Calculated properties

Compound  Space group  Case  Functional  Remark  Result
isolated He⁰–Ni⁰ atom pair  -  lowest electronic state found, positive when Ni carries the partial positive charge  scalar-relativistic r2SCAN  -  dipole moment with the atoms 1.2 Å apart 0.38 D; dipole moment with the atoms 1.3 Å apart -0.45 D; dipole moment with the atoms 1.4 Å apart -0.94 D; dipole moment with the atoms 1.5 Å apart -2.04 D; dipole moment with the atoms 1.6 Å apart -1.91 D; dipole moment with the atoms 1.8 Å apart -1.61 D
bare Mo(110)  -  C atom (bonded to 3 H and Ga, and to Mo of the surface; one of 3 alike) of intact adsorbed GaMe3, coverage 0.89 per nm²  r2SCAN on r2SCAN+rVV10 geometries  at best metastable, as a reacted form is lower  Bader charge on C in the ground state -0.46 e; Q_Bader of C (final state, incl. core-hole charge) -1.22 e; Bader electron gain ΔN of the adsorbate in response to core ionization (overestimates the transferred charge) 0.56; initial-state C 1s CLS range over like atoms (max − min) 0.07 eV
cubic ScAl3  Pm-3m, no. 221  O_i center  RPBE  not checked against measurements  formation energy relative to the most stable O site in the extreme Al-rich limit, where a native defect has zero formation energy 0.22 eV; formation energy relative to the most stable O site in the extreme Sc-rich limit, where a native defect has zero formation energy 0.00 eV; ΔEf relative to the most stable O site (midpoint chemical potentials) 0.00 eV
zinc-blende Si0.5Ge0.5  F-43m, no. 216  V_Si center, an ordered alloy, charge -2, spin 1, about C3v symmetry, nucleus: Ge with 3 Si at 2.41 to 2.44 Å, with the most spin, mean of 3 alike  PBEsol on HSE06 geometries  the ground state is unsure  N↑ − N↓ in the atom's Voronoi cell 0.216 electrons
polar Pca2₁ phase of Hf0.5Zr0.5O2 with 6.25 cat.% La and compensating vacancies on 1.56% of O sites  -  (111) film with εxx = εyy = +2% in the film plane, one Hf15Zr15La2O63 SQS supercell, homogeneous reversal, former spacer layers carrying the polarization afterwards and former polar layers acting as spacers  HSE06 on r2SCAN+rVV10 geometries  -  theoretical band gap Eg (at the transition state) 5.0 eV
Si(001)–SiO2 interface model 2  -  Si atom (bonded to 4 Si at 2.32 to 2.39 Å; 2.5 Å from the defect's centre; 1.4 Å into the Si from the interface) at an O vacancy with added H (charge 0; spin moment 1 μB; 1.1 Å into the Si from the interface) in a stack  r2SCAN ΔSCF on HSE06 geometries  atoms' shifts narrowly missed their lab check; one small model of the interface; the mean of any spin-split line; the passivant doesn't stay bonded at the defect; the frozen core made Si's shifts 12% too large in test molecules  Si 2p BE shift (zero at the mean line inside defect-free Si) -0.21 eV
orthorhombic ZrSi2  Cmcm, no. 63  Ge_Si center, Wyckoff 4c site of Si, shortest interatomic distance 2.60 Å (to Si)  RPBE  not checked against measurements  formation energy relative to the most stable Ge site in the extreme Zr-rich limit, where a native defect has zero formation energy 0.00 eV; formation energy relative to the most stable Ge site in the extreme Si-rich limit, where a native defect has zero formation energy 0.00 eV; ΔEf relative to the most stable Ge site (midpoint chemical potentials) 0.00 eV
gas-phase dissociative ionization e⁻ + HfCp2Me → HfCp2⁺ + CH3 + 2 e⁻  -  -  PBE0-D3(BJ)//ωB97X-D3(BJ)  not checked against measurements  0 K thermochemical limit for the reaction 8.41 eV
gaseous HfF3  -  name: hafnium trifluoride  ωB97M-V//ωB97X-D3(BJ)  -  weight of Hf-centered 5d orbitals in the vertical-ionization hole orbital 50 %; weight of Hf-centered 6s orbitals in the vertical-ionization hole orbital 44 %; fraction of the orbital vacated by vertical ionization not spanned by the occupied free-atom shells 6 %; rms radius of the orbital vacated by ionization without geometry relaxation 1.6 Å
amorphous InGaZnO_x (In/Ga/Zn molar ratio 3/1/2)  -  O atom (bonded to 2 In and 1 Zn; to 2 In, 1 Ga and 1 Zn without the defect; 2.34 Å from the defect) at an O vacancy holding one H (charge -1; as H on metal; the missing O was bonded to 3 In and 1 Zn; nearest metals Zn at 1.7 Å, In at 2.1 Å, In at 2.4 Å, In at 2.5 Å and In at 3.5 Å)  LAK on r2SCAN geometries  such values missed their lab check; a learned potential made the glass; it may ionize in a larger cell; metals trap two of the electrons, and in HSE06 such forms are almost never as stable as charge +1  nuclear quadrupole coupling constant C_Q of ¹⁷O -2.40 MHz
single Mo adatom on 3% biaxially tensile-strained Ru(0001)  -  -  r2SCAN+rVV10  -  shortest distance to an Ru atom at the transition state of the lowest-barrier hop 2.24 Å; adatom height at the transition state of the easiest hop, relative to the clean surface's outermost atom 1.57 Å; Bader charge at the saddle point for the most favorable hop 0.48 e; size of the adatom's Hirshfeld spin moment at the activated state of the easiest hop 0.00 μ_B
orthorhombic Si2CN4  Aea2, no. 41  As_i center  DD-RSH-CAM  a lower state may be missing; this method missed its lab check on levels  ZPL (h⁺ capture at q = -1) 4.01 eV; relaxation energy for hole capture in charge state -1 1.46 eV; mean phonon energy Eph for capture of a hole by the -1 charge state 87 meV; classical barrier ΔEb for non-radiative hole capture in the -1 charge state 1.10 eV; emission maximum assuming radiative hole capture by a center of charge -1 2.54 eV; emission bandwidth at room temperature for hole capture by a center of charge -1 0.87 eV
the reactant complex of the gas-phase abstraction HfI4 + CH3 → HfI3 + CH3I  -  doublet  ωB97X-D3(BJ)  -  distance between the Hf and I atoms whose bond is broken in the reaction 2.66 Å; Mayer bond order of the Hf–I bond broken in the reaction 1.22; carbon–iodine distance for the bond that the reaction forms 3.53 Å; carbon-iodine bond order from Mayer analysis for the bond that the reaction forms 0.00
a-InGaZnO4 at a low density of 5.53 g/cm³  -  O atom (bonded to 2 In and 1 Zn; 3.37 Å from the defect) at an O vacancy holding one H (charge -1; as H on metal; the missing O was bonded to 1 In, 1 Ga and 2 Zn; nearest metals Zn at 1.9 Å, Ga at 1.9 Å, In at 2.3 Å, Zn at 2.4 Å and Ga at 3.5 Å)  r2SCAN meta-GGA  not checked against measurements; a learned potential made the glass; it may ionize in a larger cell; metals trap two of the electrons, and in HSE06 such forms are almost never as stable as charge +1; without the cell's charged background, about 0.2 eV higher per unit of positive charge; with the core hole its sign may differ  ΔEB(O 1s, initial state) with respect to the pristine-film O average -0.29 eV; initial-state O 1s core-level binding energy shift relative to the same atom in the defect-free structure -0.12 eV
adsorbed SiCl4 on Si(111):H with every surface Si site bearing one H  -  molecular adsorption, coverage 0.87 nm⁻²  RPBE-D3//r2SCAN+rVV10  not checked against measurements  energy of adsorption, negative when adsorption is favorable -0.29 eV
orthorhombic Cu5Cs2Se4  Cmcm, no. 63  geometry optimized at the r²SCAN level, axis convention a < c < b  r2SCAN + spin-orbit coupling + Boltzmann transport with a constant mean free path  not checked against measurements  orbital contribution to the transverse MR ratio (3-axis avg., B·λ = 100 T·nm) 1.7 %; orbital contribution to the transverse MR ratio (3-axis avg., B·λ = 1000 T·nm) 62 %; relative resistivity change from orbital motion in a longitudinal magnetic field, averaged over three axes at Bℓ = 100 T nm 0.59 %; relative resistivity change from orbital motion in a longitudinal magnetic field, averaged over three axes at Bℓ = 1000 T nm 11 %
the reaction NH2* → NH* + H* on Mo/Si-terminated tetragonal MoSi2(110)  -  -  RPBE//rev-vdW-DF2  a much lower path may exist  energy barrier for the surface reaction from the adsorbed initial state 1.25 eV
reaction SiHF2(a) → SiF2(a) + H(a) on PtSi(011), Si termination, b < a < c axis convention  -  -  harmonic transition-state theory on RPBE//rev-vdW-DF2  -  log10 of the forward rate coefficient in s⁻¹ at 200 °C 5.6; log10 of the forward rate coefficient in s⁻¹ at 300 °C 6.7; log10 of the forward rate coefficient in s⁻¹ at 400 °C 7.5; log10(k_rev/s⁻¹) at 300 °C, per site at unit coverages 5.3
amorphous W36Si54N10  -  melt-quenched  r2SCAN on PBEsol geometries  a learned potential made the glass  DOS at EF 0.35 states/(eV atom)
gas-phase reaction Nb(CH3O)5 → Nb(CH3O)3(HCHO) + CH3OH  -  -  transition-state theory on PBE0-D3(BJ) with Lindemann falloff  the same calculation in ωB97M-V missed its lab check on main-group rates  base-10 logarithm of the reaction rate constant in s⁻¹ at 300 °C in N2 at 100 Pa -3.0
α-Al2O3  R-3c, no. 167  Cu_Al center, charge -1, spin 1/2, about C1 symmetry, nucleus: Al with 6 O at 1.84 to 1.98 Å, 3.54 Å from the atom with the most spin  PBEsol on HSE06 geometries  -  ²⁷Al quadrupolar coupling constant 2.24 MHz; N↑ − N↓ in the atom's Voronoi cell 0.003 electrons
wurtzite GaN  P63mc, no. 186  Ti_Ga center, lowest-energy structure taken separately for each charge  HSE06 hybrid DFT  not checked against measurements  ε(+1/0) − E_VBM at ΔV/V = -1.5% (hydrostatic) 2.993 eV; ε(+1/0) − E_VBM at ΔV/V = +1.5% (hydrostatic) 2.927 eV; Fermi level above EV at which the stable charge state changes between +1 and 0, with -2% biaxial strain in the (001) plane 2.972 eV; Fermi level above EV at which the stable charge state changes between +1 and 0, with +2% biaxial strain in the (001) plane 2.801 eV; Fermi level above EV at which the stable charge state changes between +1 and 0, for the lowest-energy defect orientation at -1% strain under uniaxial stress along [100] 2.913 eV; Fermi level above EV at which the stable charge state changes between +1 and 0, for the lowest-energy defect orientation at +1% strain under uniaxial stress along [100] 2.912 eV
an isolated pair of neutral N and Hf atoms  -  lowest electronic state found, head-on collision, by centre-of-mass energy  scalar-relativistic r2SCAN  not checked against measurements; lacks spin-orbit coupling, which matters here  minimum internuclear distance at a collision energy of 1 eV 1.330 Å; minimum internuclear distance at a collision energy of 3 eV 1.291 Å; minimum internuclear distance at a collision energy of 10 eV 1.195 Å; minimum internuclear distance at a collision energy of 30 eV 1.048 Å; minimum internuclear distance at a collision energy of 100 eV 0.847 Å
RuCpEt(CO)2 adsorbed on β-Si3N4(0001) with 6.0 NH2 and 6.0 NH per nm²  -  molecular adsorption, coverage 0.67 nm⁻²  RPBE-D3//r2SCAN+rVV10  not checked against measurements  energy of adsorption, negative when adsorption is favorable -0.65 eV